r2SCAN + a Boltzmann-Landauer line model run on polycrystalline CsCl-prototype IrAl wire with a 1-nm nonconductive liner, trench twice as deep as wide, 295 K, diffuse walls, grain length three times the conductor's width (remark: not checked against measurements; some of the line model's inputs missed their lab checks; the functionals differ widely on the bulk resistivity; the grain boundaries' resistance may not be converged) finished: resistance per length (12 nm wide trench) = 2200 Ω/μm
PBEsol + a Boltzmann-Landauer line model run on polycrystalline fluorite CoSi2 interconnect line with a 1 nm nonconducting liner, trench twice as deep as wide, 295 K, diffuse walls, grain length three times the conductor's width (remark: not checked against measurements; some of the line model's inputs missed their lab checks; the grain boundaries' resistance may not be converged; a grain boundary is taken without spin, though a magnetic state lies lower; the grain boundaries' resistance may depend on the cell) finished: resistance per length (12 nm wide trench) = 983 Ω/μm
r2SCAN + a Boltzmann-Landauer line model run on a polycrystalline fluorite NiSi2 interconnect line with a 1 nm nonconducting liner, trench twice as deep as wide, 295 K, diffuse walls, grain length a third of the conductor's width (remark: not checked against measurements; some of the line model's inputs missed their lab checks; the grain boundaries' resistance may not be converged) finished: resistance per length (12 nm wide trench) = 6070 Ω/μm
LAK + a Boltzmann-Landauer line model run on a polycrystalline fcc Ir interconnect line with a 2 nm nonconducting liner, trench twice as deep as wide, 295 K, diffuse walls, grains as long as the conductor is wide (remark: not checked against measurements; some of the line model's inputs missed their lab checks; the functionals differ widely on the bulk resistivity) finished: resistance per length (10 nm wide trench) = 1950 Ω/μm, resistance per length (15 nm wide trench) = 467 Ω/μm, resistance per length (20 nm wide trench) = 195 Ω/μm, resistance per length (50 nm wide trench) = 18.2 Ω/μm